Within GGA-PBEsol, Ca2Pd2Ag in C2/c (remark: without LO-TO splitting) is found to have a highest Γ-point phonon frequency of 209 cm⁻¹.
Within r²SCAN, SrCa4Ag5 in P4/mmm (+0.5% biaxial strain in the (001) plane) is found to have a lattice constant a of 3.770 Å, a cell parameter along the c axis of 18.39 Å, a ρ_calc of 5.002 g/cm3, a mean nearest-neighbour distance of 3.211 Å, a distance from strontium to the closest atom in its first coordination shell of 3.394 Å and a longest Sr–neighbour distance in the first coordination sphere of 3.805 Å.
ZrV2N in Cmmm (under 10 GPa) was studied in r²SCAN, where its longest Zr–neighbour distance in the first coordination sphere equals 2.256 Å and its ΔV/V0 equals -4.790 %.
Ge3Si in C2/m (under uniaxial strain of +0.5% in the [100] direction) was studied in r²SCAN, where its hole conductivity effective mass (directional harmonic mean) equals 0.109 m₀.
Ni2CuIn in P4/mmm was studied in PET-OMat-S (machine-learned potential), where its bulk modulus B0 equals 142 GPa.
Ga2Al2B3N7 in R3m was studied in GGA-PBEsol, where its enthalpy of formation equals -0.84 eV per atom.
Within GW (G0W0@HSE06), Ga4AlN2As3 in Imm2 is found to have a calculated bandgap energy of 1.42 eV.
Within rev-vdW-DF2, ZrTe2 in P6_3mc (under uniaxial strain of +1.2% in the [11-20] direction) is found to have a mean density of states in a window of roughly ±0.2 eV centred on EF of 0.341 states/eV per atom, a strain energy per atom of 0.787 meV atom⁻¹ and a uniaxial tensile stress (negative in compression) of 0.690 GPa.
Ti4InAs3 in P6_3/mmc (+3% (11-20) biaxial strain, out-of-plane dimension fixed) was studied in GGA-PBEsol, where its mean density of states in a window of roughly ±0.4 eV centred on EF equals 0.670 states/eV per atom, its strain energy per atom equals 22.36 meV atom⁻¹ and its mean in-plane normal stress in the tension-positive convention equals 6.500 GPa.
C14H18Br2At2N2 in P-1 was studied in PBE0+SOC, where its calculated Eg^dir equals 3.759 eV.
Within LDA, C in Cmcm (remark: doubtful: it includes the strain energy of another functional's geometry) is found to have an energy relative to the C2/m phase of 85.27 meV atom⁻¹.
Within BEEF-vdW, Mo3VSe3Te5 in P3m1 is found to have a mean density of states in a window of roughly ±0.4 eV centred on EF of 0.167 states/eV per atom, a spin polarisation in the vicinity of the Fermi level of -23.42 % and a highest spin magnetic moment among all atomic sites of 0.904 Bohr magnetons.